Simulation summary

non-crystalline In-Zn oxide of metal composition In:Zn = 1:2, O atom (of a hydroxyl; neighbours Zn at 2.11 Å (which has 5 O), Zn at 2.13 Å (4 O), In at 2.32 Å (5 O); H at 0.989 Å; 0.99 Å from the defect) at interstitial H (charge +1; as a hydroxyl; nearest metals Zn at 2.4 Å, Zn at 2.5 Å, Zn at 2.6 Å, In at 2.7 Å and Zn at 3.0 Å), 1 eV smearing, energy calibration from the experimental ZnO peak position / r2SCAN with a full core hole (remark: such values missed their lab check; a learned potential made the glass) / O K-edge XANES onset energy at σ = 0.25 Mb 533.38 eV / centroid energy of the O K-edge absorption spectrum between 528 and 548 eV 539.11 eV / oxygen K-edge absorption peak energy (1st of 2 peaks) 538.7 eV / position of the 2nd of 2 oxygen K-edge absorption peaks 543.0 eV
non-crystalline In-Ga oxide of metal composition In:Ga = 2:1, O atom (neighbours Ga at 2.00 Å (which has 5 O), In at 2.08 Å (6 O), Ga at 2.14 Å (6 O), In at 2.19 Å (6 O)), quenched structure 2, no defects, broadening of 1 eV, energy axis shifted so the ZnO peak matches experiment / LAK with a full core hole on r2SCAN geometries (remark: such values missed their lab check; a learned potential made the glass) / O K-edge XANES onset energy at σ = 0.25 Mb 532.04 eV / centroid energy of the O K-edge absorption spectrum between 528 and 548 eV 538.28 eV / oxygen K-edge absorption peak energy (1st of 2 peaks) 535.0 eV / position of the 2nd of 2 oxygen K-edge absorption peaks 540.3 eV
amorphous mixed oxide of indium, gallium and zinc in the atomic proportions 2:1:3, O atom (neighbours Ga at 1.79 Å (which has 4 O), In at 2.15 Å (6 O), In at 2.16 Å (6 O); 3.67 Å from the defect) at an O vacancy (charge 0; the missing O was bonded to 1 In and 2 Zn; nearest metals In at 1.2 Å, Zn at 2.3 Å, Zn at 2.4 Å, In at 3.0 Å and Zn at 3.1 Å), 1 eV smearing, energy calibration from the experimental ZnO peak position / r2SCAN with half a core hole (remark: such values missed their lab check; a learned potential made the glass; includes a lasting rearrangement of the glass) / O K-edge XANES onset energy at σ = 0.25 Mb 531.86 eV / centroid energy of the O K-edge absorption spectrum between 528 and 548 eV 538.47 eV / oxygen K-edge absorption peak energy (1st of 2 peaks) 534.8 eV / position of the 2nd of 2 oxygen K-edge absorption peaks 539.0 eV
non-crystalline Ga-Zn oxide of metal composition Ga:Zn = 5:1, O atom (neighbours Ga at 1.79 Å (which has 4 O), Ga at 1.88 Å (4 O), Ga at 1.91 Å (5 O)), quenched structure 2, no defects, broadening of 1 eV, energy axis shifted so the ZnO peak matches experiment / r2SCAN with half a core hole (remark: such values missed their lab check; a learned potential made the glass) / O K-edge XANES onset energy at σ = 0.25 Mb 533.51 eV / centroid energy of the O K-edge absorption spectrum between 528 and 548 eV 539.37 eV / oxygen K-edge absorption peak energy (1st of 2 peaks) 535.5 eV / position of the 2nd of 2 oxygen K-edge absorption peaks 539.9 eV